Simulation summary

Calculations on tetragonal Sm3Y2Pt2Pb (#121) with DFT (r2SCAN) yield a formation energy of -0.9 eV/atom.

Calculations on X2-scandium oxyorthosilicate (#15) with DFT (r2SCAN) yield an electronic permittivity by r2SCAN of 3.62.

With DFT (r2SCAN), we obtain for tetragonal copper tungsten sulfide (Cu2WS4) (#111) a volume of 23 Å³/atom.

With DFT (r2SCAN), we obtain for trigonal SrLaCuZnSi2 (01-12) (#156) a surface energy of 1.0 J/m2.